DFT results

[transition-state theory on r²SCAN+rVV10] amorphous RuO₂ film on Ru(0001) bearing 3.8 OH/nm² (model of the native oxide on Ru), reaction Ru(tmm)(CO)3 → Ru(tmm)(CO)2* + CO (Ru(tmm)(CO)3 = tricarbonyl(trimethylenemethane)ruthenium), at a gas pressure of 10 Pa, in a 1.57 nm² simulation cell (remark: this method missed its lab check on sticking probabilities; one patch of a glass that a learned potential made; other bonds change too; with estimated vibrations): log10 of the reaction probability per collision (250 °C) = -8.7
[rev-vdW-DF2] SiO₂(101) (α-cristobalite, 4.9 single silanols/nm²), band of the wag of SiH2 bonded to I and O (mixed with the bend of OH bonded to Si; one mode per cell) at the reacting site before the step O-SiH2I* + H2O → O-SiH2(OH)* + HI (earlier: SiH2I2 binds at O-H and loses I as HI), 1.6 nm² supercell (remark: not checked against measurements): infrared intensity (per cell, field normal to the surface) = 99 km/mol